Simulation summary

DD-PBE0 on HSE06 geometries predicts that a Si monovacancy (V_Si) in alpha-quartz SiO2 in P3_221 (charge -3, spin 1/2, about C1 symmetry, nucleus: O with 2 Si at 1.59 to 1.65 Å, 4.97 Å from the atom with the most spin) (remark: HSE06, which gave the structure, may spread the hole too far) has an isotropic ¹⁷O hyperfine coupling a of -7.12 MHz, an axial ¹⁷O hyperfine coupling b (A∥ = a + 2b) of -1.26 MHz, a quadrupole coupling eQVzz/h of ¹⁷O of -5.49 MHz and a net spin on the atom (in its Voronoi cell) of 0.006 electrons.

DD-PBE0 on HSE06 geometries gives a Ru-on-Hf substitution (Ru_Hf) in baddeleyite-type HfO2 (charge -1, spin 1/2, about C1 symmetry, nucleus: O with 1 Ru at 1.99 Å and 2 Hf at 2.01 to 2.11 Å, 1.99 Å from the atom with the most spin) an isotropic ¹⁷O hyperfine coupling a of 0.67 MHz, an axial ¹⁷O hyperfine coupling b (A∥ = a + 2b) of -6.20 MHz, a quadrupole coupling eQVzz/h of ¹⁷O of -3.51 MHz and a net spin on the atom (in its Voronoi cell) of 0.033 electrons.